DFT results

Compound; Case; Method; Remark; Energy along the normal that the reflected Cl lacks to escape [eV]; Lateral kinetic energy of the reflected Cl (as it comes clear) [eV]
bare TiN(100); one impact of a neutral 5 eV Cl atom, incident along the normal, on a line that passes 1.08 Å from N at the top and 1.12 Å from Ti 0.2 Å below the top, slab at 0 K; r2SCAN molecular dynamics; "not checked against measurements; one trajectory, not a mean"; 2.24; 1.04